Calculated properties

## gas-phase insertion Co(tmeda)Cl2 + SiF2 → Co(SiClF2)(tmeda)Cl, tmeda: tetramethylethylenediamine
r2SCAN-D4//ωB97X-D3(BJ) results
remark: the same calculation in ωB97M-V missed its lab check on transition metals' reaction enthalpies
reaction enthalpy at 298 K: -146.9 kJ/mol

## protolytic elimination of HCl from WOCl4 + HBr to form WOBrCl3 in the gas phase
r2SCAN-D4//ωB97X-D3(BJ) results
remark: the same calculation in ωB97M-V missed its lab check on transition metals' reaction enthalpies
reaction enthalpy at 298 K: 1.6 kJ/mol

## the gas-phase ligand exchange WH2Br3 + BH3 → WH3Br2 + BH2Br
r2SCAN-D4//ωB97X-D3(BJ) results
remark: not checked against measurements; strong spin-orbit coupling is left out
reaction enthalpy at 298 K: 28.3 kJ/mol

## gas-phase conversion of In(CH3)3 to In(SiCl3)(CH3)2 via silylation by Si2Cl6 with release of SiCl3CH3
CCSD(T)//ωB97X-D3(BJ) results
remark: not checked against measurements
reaction enthalpy at 298 K: -77.0 kJ/mol

## gas-phase protolysis SiH3N(CH3)2 + CH3CH(CH3)OH → SiH2(N(CH3)2)(OCH(CH3)2) + H2
r2SCAN-D4//ωB97X-D3(BJ) results
reaction enthalpy at 298 K: -109.7 kJ/mol

## bimolecular gas-phase abstraction step Cl + Zn(C2H5)2 → Zn(CH3CH)(C2H5) + HCl
PW6B95-D3(BJ)//ωB97X-D3(BJ) results
reaction enthalpy at 298 K: -35.3 kJ/mol

## reaction Si(CH3)3(N(CH3)2) + CH3CH2OH → Si(CH3)3(OCH2CH3) + HN(CH3)2 in the gas phase
CCSD(T)//ωB97X-D3(BJ) results
reaction enthalpy at 298 K: -50.5 kJ/mol

## the gas-phase protolysis SiH(N(CH3)2)3 + PH3 → CH3N(CH3)Si(N(CH3)2)(PH2)N(CH3)CH3 + H2
PBE0-D3(BJ)//ωB97X-D3(BJ) results
reaction enthalpy at 298 K: -14.6 kJ/mol

## gas-phase reaction RhO2 → RhO + O
CCSD(T)//PBE0-D3(BJ) results
remark: not checked against measurements; a large T1 diagnostic; the program warned about an electronic state
reaction enthalpy at 298 K: 447.3 kJ/mol

## ligand-exchange pathway from IrHF5 + BH3 to IrH2F4 + BH2F in the gas phase
r2SCAN-D4//ωB97X-D3(BJ) results
remark: not checked against measurements; a species has a lower, rearranged form; strong spin-orbit coupling is left out
reaction enthalpy at 298 K: -227.4 kJ/mol

## protolytic elimination of HBr from SiBr3NH2 + NH3 to form SiBr2(NH2)2 in the gas phase
ωB97M-V//ωB97X-D3(BJ) results
reaction enthalpy at 298 K: 6.1 kJ/mol
Gibbs energy of reaction at 100 °C and 1 bar: 9.1 kJ/mol
Gibbs energy of reaction at 200 °C and 1 bar: 9.4 kJ/mol
Gibbs energy of reaction at 300 °C and 1 bar: 9.4 kJ/mol
Gibbs energy of reaction at 400 °C and 1 bar: 9.2 kJ/mol

## protolytic elimination of HCl from Hf(NH2)3Cl + NH3 to form Hf(NH2)4 in the gas phase
PBE0-D3(BJ)//ωB97X-D3(BJ) results
remark: the same calculation in ωB97M-V missed its lab check on transition metals' reaction enthalpies
reaction enthalpy at 298 K: 113.0 kJ/mol

## formation of Pt(C2H5)(CH3)2I(CO) from Pt(CH3)2(CO) and CH3CH2I by gas-phase oxidative addition
ωB97M-V//ωB97X-D3(BJ) results
remark: this method missed its lab check on transition metals' reaction enthalpies; the path may end in a higher isomer of the product
reaction enthalpy at 298 K: -77.7 kJ/mol
Gibbs energy of reaction at 100 °C and 1 bar: -9.7 kJ/mol
Gibbs energy of reaction at 200 °C and 1 bar: 8.8 kJ/mol
Gibbs energy of reaction at 300 °C and 1 bar: 27.3 kJ/mol
Gibbs energy of reaction at 400 °C and 1 bar: 45.5 kJ/mol

## gas-phase ligand exchange In(CH3)3 + Al(N(CH3)2)3 → In(N(CH3)2)(CH3)2 + Al(N(CH3)2)2(CH3)
r2SCAN-D4//ωB97X-D3(BJ) results
remark: not checked against measurements
reaction enthalpy at 298 K: 32.0 kJ/mol

## gas-phase protolysis Pt(MeCp)(CH3)2I + HI → Pt(MeCp)(CH3)I2 + CH4
ωB97M-V//ωB97X-D3(BJ) results
remark: this method missed its lab check on transition metals' reaction enthalpies
reaction enthalpy at 298 K: -101.1 kJ/mol
Gibbs energy of reaction at 100 °C and 1 bar: -96.9 kJ/mol
Gibbs energy of reaction at 200 °C and 1 bar: -95.3 kJ/mol
Gibbs energy of reaction at 300 °C and 1 bar: -93.4 kJ/mol
Gibbs energy of reaction at 400 °C and 1 bar: -91.2 kJ/mol

## protolytic elimination of HF from PtF5I + HI to form PtF4I2 in the gas phase
r2SCAN-D4//ωB97X-D3(BJ) results
remark: the same calculation in ωB97M-V missed its lab check on transition metals' reaction enthalpies; strong spin-orbit coupling is left out
reaction enthalpy at 298 K: -129.6 kJ/mol

## ligand-exchange pathway from SnH3Cl + BH3 to SnH4 + BH2Cl in the gas phase
ωB97M-V//ωB97X-D3(BJ) results
remark: not checked against measurements
reaction enthalpy at 298 K: -16.1 kJ/mol
Gibbs energy of reaction at 100 °C and 1 bar: -15.6 kJ/mol
Gibbs energy of reaction at 200 °C and 1 bar: -15.3 kJ/mol
Gibbs energy of reaction at 300 °C and 1 bar: -15.0 kJ/mol
Gibbs energy of reaction at 400 °C and 1 bar: -14.6 kJ/mol

## gas-phase SnCl2 + CH3CH(CH3)OH ⟶ Sn(CH3CH(CH3)O)Cl + HCl
PBE0-D3(BJ)//ωB97X-D3(BJ) results
reaction enthalpy at 298 K: 52.6 kJ/mol

## gas-phase reaction Co(CO)3(NO) → Co(CO)3 + NO
CCSD(T)//PBE0-D3(BJ) results
remark: not checked against measurements; a large T1 diagnostic; the program warned about an electronic state
reaction enthalpy at 298 K: 246.4 kJ/mol

## gas-phase reaction Ti(N(CH3)2)4 + Si(NH2)4 → Ti(N(CH3)2)3(NH2) + Si(NH2)3(N(CH3)2), second reactant: a molecular model of an amino group; surface modeled: silicon nitride
r2SCAN-D4//ωB97X-D3(BJ) results
remark: not checked against measurements
reaction enthalpy at 298 K: 16.4 kJ/mol

## gas-phase protolysis Pt(CH3O)(CH3)(cod) + CH3OH → Pt(CH3O)2(cod) + CH4, cod: 1,5-cyclooctadiene
r2SCAN-D4//ωB97X-D3(BJ) results
remark: the same calculation in ωB97M-V missed its lab check on transition metals' reaction enthalpies
reaction enthalpy at 298 K: -24.8 kJ/mol

## the gas-phase oxidative addition Pt(CH3)2(CO)2 + HI → PtH(CH3)2I(CO)2
PBE0-D3(BJ)//ωB97X-D3(BJ) results
remark: the same calculation in ωB97M-V missed its lab check on transition metals' reaction enthalpies; the path may end in a higher isomer of the product
reaction enthalpy at 298 K: -18.1 kJ/mol

## gas-phase ligand exchange Ti(CH3)CpCl2 + Al(CH3)3 → Ti(CH3)2CpCl + Al(CH3)2Cl
CCSD(T)//ωB97X-D3(BJ) results
remark: not checked against measurements
reaction enthalpy at 298 K: 15.3 kJ/mol

## gas-phase reaction Mo(N(CH3)2)4 + Si(OH)(NH2)3 → Mo(OSi(NH2)3)(N(CH3)2)3 + HN(CH3)2, second reactant: a molecular model of a silanol on nitride; surface modeled: silicon nitride
r2SCAN-D4//ωB97X-D3(BJ) results
remark: not checked against measurements; the new group bends back onto the metal, which a surface may not allow
reaction enthalpy at 298 K: -38.0 kJ/mol